Calculations on Mg5CuAu4 [P4/mmm] with r2SCAN meta-GGA yield a width of hyperbolic range of 0.00 eV and a mean interband ε2 from 800 to 2500 nm of 25. With r2SCAN meta-GGA, we obtain for the Ba-Mg-Ag compound Ba3Mg4Ag4 [Immm] a width of hyperbolic range of 0.00 eV and a mean interband ε2 from 800 to 2500 nm of 44.